## Nb3Mo3CoAl in R3, Pd_Co, 1 in 4
SOGGA results
density of states within about 0.4 eV of the Fermi level: 1.072 states/eV per atom
spin polarisation near the Fermi level: 0.21 %
net spin moment of the cell: 5.931 μB
largest spin moment on one atom: 1.114 μB